At the DD-r2SCAN level, an O self-interstitial in α-quartz silicon(IV) oxide in P3_221, trigonal (lowest-energy configuration for each charge state) (remark: not checked against measurements) shows a relaxation volume at charge -1, Fermi level at the top of the valence band of 9.3 Å3 and a relaxation volume (charge state -1, electron reservoir at the CBM) of -11.4 Å3.